* Zr(10-10) deposited on CaO(100): r2SCAN+rVV10 (remark: this method failed a lab check: work of separation) work of separation (WoS) 1.53 J/m²
* ZrB12(100) deposited on SrO(100): r2SCAN+rVV10 shortest interatomic distance across the interface 1.51 Å, interface dipole barrier 3.92 eV
* Li3Sb(110)/InSb(110) junction: r2SCAN+rVV10 with HSE06 band edges valence band offset of Li3Sb with respect to InSb 0.0395 eV
* CdO(100)/Ca2GeO4(100) junction: r2SCAN+rVV10 with HSE06 band edges valence band offset of CdO with respect to Ca2GeO4 1.39 eV, conduction band offset of CdO with respect to Ca2GeO4 -3.19 eV
* AlTaO4 [P2/c, monoclinic]: DFT-r2SCAN net spin moment 0.00 μB/atom
* ZnO(10-10)/ZnP2(001) junction: r2SCAN+rVV10 with HSE06 band edges valence band offset of ZnO with respect to ZnP2 -1.69 eV, conduction band offset of ZnO with respect to ZnP2 -1.29 eV
* Ta2Se3(10-1) deposited on MgS(100): r2SCAN+rVV10 shortest interatomic distance across the interface 3.11 Å, interface dipole barrier 0.0113 eV
* Zr6Re6AlSi5 [P-6, hexagonal]: DFT-r2SCAN net spin moment 0.00 μB/atom